1. trigonal In4PAs2Sb (P3m1, trigonal), P3m1 configuration, 10% heteroatomic pairs: DFT (PBE) (remark: doubtful: it includes the strain energy of another functional's geometry) formation energy -0.18 eV per atom
2. HfVTe4 (P2/m): DFT (PBE) (remark: doubtful: it includes the strain energy of another functional's geometry) formation energy -0.57 eV per atom